Simulation summary

r2SCAN run on Ga6ON5 in P3m1, #156 finished: bulk modulus B = 173 GPa
PBEsol run on Zr4N3 in P6_3/mmc, #194 finished: bulk modulus B = 203 GPa
r2SCAN run on CaLaNd2Te4 in P4/mmm finished: bulk modulus B = 56 GPa
r²SCAN+U run on NiNbSbO6 in P-42_1m, #113 finished: bulk modulus B = 191 GPa
r²SCAN+rVV10 run on Zr6BeAl3C8 in Pm, #6 finished: bulk modulus B = 211 GPa
r2SCAN run on Rh2B in Pnnm, #58 finished: bulk modulus B = 254 GPa
r2SCAN run on Sr2Si5N8 in Pmn21 finished: bulk modulus B = 169 GPa
r²SCAN+U run on Ba3Cu26O16 in R32 finished: bulk modulus B = 65 GPa
r²SCAN+rVV10 run on Sc2SCl2 in P-3m1 finished: bulk modulus B = 38 GPa
r²SCAN+rVV10 run on CsAg in Fm-3m finished: bulk modulus B = 7 GPa
r²SCAN+U run on Cu2HgO2 in P4_12_12, #92 finished: bulk modulus B = 61 GPa
PBEsol run on Ba6NiIn2 in P-62m, #189 finished: bulk modulus B = 17 GPa
r²SCAN+D4 run on Li6BiTe2 in P-3m1, #164 finished: bulk modulus B = 26 GPa
r2SCAN run on Ca2Hg11Pb5 in P3m1 finished: bulk modulus B = 41 GPa
r2SCAN run on SmMoO3 in Pnma finished: bulk modulus B = 193 GPa
r2SCAN run on Nb17V6Tc8O16 in P4/mmm, #123 finished: bulk modulus B = 261 GPa